We ran rev-vdW-DF2 on r²SCAN+rVV10 geometries on the reaction S-S + NH3 → S-NH2 + H-S of one molecule with one S-S bond in GeS2 (amorphous) (bond length 2.02 Å at one typical site, S under attack bonded to 1 S and 1 Ge, leaving S to 1 S and 1 Ge, inclined 105° to the bond) (remark: not checked against measurements; a learned potential made the glass) and found that its insertion energy of the intact molecule from the gas phase to a site beside the bond in the empty glass is -0.38 eV.